Calculations on Mn in place of Si at the coincidence-lattice heterointerface of C54 TiSi₂(001) and Ru(0001) (solute coverage of one atom per 0.79 nm², 1 surface cells matched to 3, twisted by 29.9°, Ru under 2% and 1.4% strain, shortest axis taken as a and longest as c) with r2SCAN (remark: not checked against measurements; an idealized interface, with no sites tried inside the Ru; the conductor would break within itself first) yield a free-surface segregation energy from a substitutional site in bulk TiSi2 (negative if bound) (solute on the TiSi2 fracture surface) of -1.63 eV.